{"formula": "h-BN", "sg": "P6_3/mmc, hexagonal", "case": "substitutional Be on the B site, at the measured lattice, charge 0, spin 1/2, about C2v symmetry", "xc": "PBEsol on HSE06 geometries", "net spin on all the B atoms [electrons]": -0.01, "net spin on all the Be atoms [electrons]": 0.00, "net spin on all the N atoms [electrons]": 1.01}
{"formula": "4H-SiC", "case": "substitutional B on the Si site next to substitutional S on the C site, 4H polytype, charge 0, spin 1/2, on the hexagonal site of C and the hexagonal site of Si, about Cs symmetry", "xc": "DD-PBE0 on HSE06 geometries", "remark": "the cell is far too small for this state; sensitive to the k-mesh", "net spin on all the B atoms [electrons]": 0.00, "net spin on all the C atoms [electrons]": 0.25, "net spin on all the S atoms [electrons]": 0.02, "net spin on all the Si atoms [electrons]": 0.73}
{"formula": "α-GaN", "case": "substitutional B on the Ga site next to substitutional In on the Ga site, charge +1, spin 1/2, about C1 symmetry", "xc": "PBEsol on HSE06 geometries", "net spin on all the B atoms [electrons]": 0.00, "net spin on all the Ga atoms [electrons]": 0.00, "net spin on all the In atoms [electrons]": 0.00, "net spin on all the N atoms [electrons]": 1.00}
{"formula": "MgO", "sg": "Fm-3m, cubic", "case": "substitutional B on the Mg site next to substitutional Ga on the Mg site, charge +1, spin 1/2, about Cs symmetry", "xc": "DD-PBE0 on HSE06 geometries", "remark": "this charge is never the stable one", "net spin on all the B atoms [electrons]": 0.67, "net spin on all the Ga atoms [electrons]": 0.00, "net spin on all the Mg atoms [electrons]": 0.04, "net spin on all the O atoms [electrons]": 0.28}